Task: estimate the PET-OMAD-S (machine-learned potential) result for a neutral W vacancy (site 1 of 2) in WRuN2 (space group P3m1) (32-atom cell, from the pure elements).
Answer: formation energy -0.3 eV

Q: What does LDA give for a neutral S interstitial in CuBiSCl2 (space group Cmcm) (30-atom cell, from the pure elements)?
A: The formation energy is 1.0 eV.

Q: What does PBEsol give for a neutral Sc vacancy in InScN2 (space group P4/nmm, No. 129) (supercell size: 32 atoms, reference: pure elements)?
A: The formation energy is 9.1 eV.

Q: What does LDA give for a neutral Mg antisite on the Cu site in Cu3Mg3As4 (space group P-43m, No. 215) (supercell size: 40 atoms, reference: pure elements) (remark: doubtful: it includes the strain energy of another functional's geometry)?
A: The formation energy is -0.8 eV.

Task: estimate the SevenNet-l3i5 (machine-learned potential) result for a neutral Ca vacancy in CaPbF4 (space group R-3m) (under -1% of biaxial strain in the (0001) plane ({111} on the underlying cubic axes), 24-atom cell, from the pure elements).
Answer: formation energy 10.2 eV

Task: estimate the rev-vdW-DF2 result for a neutral Nb vacancy in WNbTe4 (space group P-6m2, No. 187) (supercell size: 24 atoms, reference: pure elements).
Answer: formation energy 2.5 eV

Task: estimate the vdW-DF-C09 result for a neutral Bi vacancy (site 2 of 2) in TiBi2PbO6 (space group R3, No. 146) (supercell size: 30 atoms, reference: pure elements) (remark: doubtful: it includes the strain energy of another functional's geometry).
Answer: formation energy 4.3 eV

Q: What does PET-OMat-S (machine-learned potential) give for a neutral Zn vacancy in Zn2Mg3O5 (space group I4/mmm, No. 139) (supercell size: 50 atoms, reference: pure elements)?
A: The formation energy is 3.6 eV.